formula & system & functional & remark & site-to-site variation (standard deviation) of ΔH$_f$ for the defect with charge +1 [eV] \\
\hline
V_O–H complex with a single H in a-InGaZnO$_4$ (quenched at 270 K/ps) & E$_F$ − E$_{CBM}$ = 0, vs. ½O$_2$ and ½H$_2$ & DD-PBE0 & a learned potential made the glass; not checked against measurements & 0.42 \\